Computed values

Calculations on TiCo5 (space group Cmmm) with DFT-r2SCAN yield a maximum local magnetic moment of 1.80 μB, a saturation magnetization of 1.17 T, a modulus of the electron spin polarization P(EF) of 49 % and an energy advantage of parallel spin alignment over the best alternative arrangement of 135 meV per magnetic atom.

With DFT-r2SCAN, we obtain for TbAuGe (space group P63mc) (remark: 4f moments left out) a magnetization M of 0.00 μB/atom.

Calculations on tetragonal Sr₃Ni₂Cu₄P₆ (space group I4/mmm) with DFT-r2SCAN yield a volume per atom of 16.2 Å³/atom.

With DFT-r2SCAN, we obtain for hexagonal Sc₂O₂Se (space group P6₃/mmc) a formation energy of -3.23 eV/atom.

With HSE06 fit to orders, we obtain for tetragonal Ba₃CrO₅ (space group I4/mcm) (transition: Néel) a Néel temperature in the mean-field approximation from a fit to HSE06 energies of magnetic configurations of 5 K, a paramagnetic Curie temperature θp by energy-mapping analysis with HSE06 of -2 K, a width of the magnon spectrum from mapping HSE06 energies of magnetic orders onto a spin model of 2 meV and a magnon velocity from HSE06 energy mapping of 0.85 km/s.

With r2SCAN+rVV10, we obtain for cubic HgCd₇Te₈ (space group F4̄3m) a magnetization M of 0.00 μB/atom.

Calculations on hexagonal TiFeSi (space group P6̄2m) with DFT-r2SCAN yield a magnetization M of 0.00 μB/atom.

With r2SCAN+U, we obtain for CaMnSiO4 (space group Pnma) a ρ_calc of 3.47 g/cc. Measurements on it find a density of 3.441 g/cm³ (glaucochroite, X-ray).